Ti₄Hf₄CN₇ (Amm2, no. 38), at 20 GPa; PBEsol; density of states within about 0.4 eV of the Fermi energy: 0.306 states/eV per atom
W₃ZrGeSi₇ (I4mm, no. 107); r2SCAN; density of states within about 0.4 eV of the Fermi energy: 0.257 states/eV per atom
HfZrW₃Ti₃Si₈ (Pmm2, no. 25), biaxially strained by +2.4% in the (001) plane; BLYP; density of states within about 0.4 eV of the Fermi energy: 0.561 states/eV per atom
Co₃NiSi₈ (R3̄m, no. 166), biaxially strained by +1% in the (101̄0) plane; PBE; density of states within about 0.4 eV of the Fermi energy: 0.284 states/eV per atom; strain energy: 2.190 meV/atom; average in-plane stress (tensile positive): 2.708 GPa
Ga₂TaNbN₄ (P3m1, no. 156), ordered P3m1 structure with 10% unlike-atom pairs; LAK; density of states within about 0.4 eV of the Fermi energy: 0.151 states/eV per atom
Ti3W9Al4 (C2), +0.8% biaxial strain in the (001) plane; PBE; density of states within about 0.4 eV of the Fermi energy: 0.728 states/eV per atom; strain energy: 2.664 meV/atom; average in-plane stress (tensile positive): 3.588 GPa
MoGa₂ (P6₃/mmc, no. 194); vdW-DF; density of states within about 0.4 eV of the Fermi energy: 0.634 states/eV per atom
Ga₂SbB₃N₆ (P3m1, no. 156); WC; density of states within about 0.4 eV of the Fermi energy: 0.139 states/eV per atom